Simulation summary

Calculations on monoclinic KBiGeS₄ (P2₁/c) with r²SCAN+rVV10 yield an elastic stiffness constant C46 of -0.3 GPa.
Calculations on monoclinic PdAu₂Zn₆ intermetallic (C2/m) with r²SCAN yield an elastic stiffness constant C44 of 71.9 GPa, an elastic stiffness constant C55 of 39.9 GPa, an elastic stiffness constant C66 of 67.5 GPa, an elastic stiffness constant C15 of 3.2 GPa, an elastic stiffness constant C25 of 4.6 GPa and an elastic stiffness constant C35 of -0.7 GPa.
With r²SCAN, we obtain for monoclinic TiV₂S₄ (titanium vanadium sulfide) (C2/m) an elastic stiffness constant C11 of 142 GPa, an elastic stiffness constant C12 of 45.1 GPa, an elastic stiffness constant C13 of 61.2 GPa, an elastic stiffness constant C22 of 144 GPa, an elastic stiffness constant C23 of 68.2 GPa and an elastic stiffness constant C33 of 153 GPa.
Calculations on trigonal Ca₂Mg(CO₃)₃ (P31c) with r²SCAN yield an elastic stiffness constant C11 of 175 GPa, an elastic stiffness constant C12 of 80.3 GPa, an elastic stiffness constant C13 of 57.6 GPa, an elastic stiffness constant C33 of 117 GPa, an elastic stiffness constant C44 of 18.3 GPa and an elastic stiffness constant C15 of 5.2 GPa.
With r²SCAN, we obtain for tetragonal TiFeRuGa intermetallic (I-4m2) an elastic stiffness constant C11 of 327 GPa, an elastic stiffness constant C12 of 94.6 GPa, an elastic stiffness constant C13 of 129 GPa, an elastic stiffness constant C33 of 246 GPa, an elastic stiffness constant C44 of 101 GPa and an elastic stiffness constant C66 of 92.7 GPa.
Calculations on cubic MoGa₄ intermetallic (Im-3m) with r²SCAN yield an elastic stiffness constant C11 of 161 GPa, an elastic stiffness constant C12 of 67.4 GPa and an elastic stiffness constant C44 of 87.4 GPa.
With r²SCAN, we obtain for monoclinic Ag₂MgZr₂F₁₄ (silver magnesium zirconium fluoride) (C2/m) an elastic stiffness constant C46 of 7.6 GPa.
Calculations on La2MnIr4Si3 (P-4m2) with r²SCAN yield an elastic stiffness constant C11 of 228 GPa, an elastic stiffness constant C12 of 153 GPa, an elastic stiffness constant C13 of 125 GPa, an elastic stiffness constant C33 of 234 GPa, an elastic stiffness constant C44 of 73.3 GPa and an elastic stiffness constant C66 of 67.6 GPa.
Calculations on tetragonal Y₅Cu₄In intermetallic (P4/mmm) with r²SCAN yield an elastic stiffness constant C11 of 115 GPa, an elastic stiffness constant C12 of 46.8 GPa, an elastic stiffness constant C13 of 52.8 GPa, an elastic stiffness constant C33 of 113 GPa, an elastic stiffness constant C44 of 38.3 GPa and an elastic stiffness constant C66 of 37.5 GPa.
Calculations on trigonal GdYCu₂O₄ (gadolinium yttrium copper oxide) (P-3m1) with r²SCAN yield an elastic stiffness constant C11 of 186 GPa, an elastic stiffness constant C12 of 69.0 GPa, an elastic stiffness constant C13 of 92.6 GPa, an elastic stiffness constant C33 of 276 GPa, an elastic stiffness constant C44 of 13.2 GPa and an elastic stiffness constant C14 of -0.2 GPa.
With r²SCAN, we obtain for orthorhombic Sc₅Ge₂Sb₂ (Cmce) an elastic stiffness constant C44 of 36.4 GPa, an elastic stiffness constant C55 of 54.0 GPa and an elastic stiffness constant C66 of 30.7 GPa.
Calculations on YNiCuIn (F-43m) with r²SCAN yield an elastic stiffness constant C11 of 153 GPa, an elastic stiffness constant C12 of 77.3 GPa and an elastic stiffness constant C44 of 27.1 GPa.